Computed values

## β-Si3N4(0001) with 6.0 NH2 and 6.0 NH per nm², band of the antisymmetric C-H stretch of CH3 bonded to N (2 modes per cell) at the reacting site after the step N-H* + SiMe2(NMe2)2 → N-SiMe2(NMe2)* + HNMe2, 1.5 nm² cell
GGA-PBEsol results
remark: such values missed their lab check in r2SCAN+rVV10; the product may have lower forms
intensity-weighted harmonic frequency ΣI_iω_i/ΣI_i: 3022 1/cm